{"compound": "gamma-InSe", "space_group": "R3m", "system": "Ga substituting for In (site 2 of 2), 1 in 14", "observed": "undoped InSe (γ, R3m): band gap 1.29 eV", "method": "PBE+D3(BJ)", "calculated widest gap near the Fermi level [eV]": 0.387, "calculated gap between filled and empty levels [eV]": 0.387}